Computed values

formula	symmetry	functional	mean atomic volume [A^3/atom]
Al₂AsInP₂	P3m1, trigonal	DFT-r2SCAN	22.9
MoNi	Pmma	DFT-PBEsol	12.7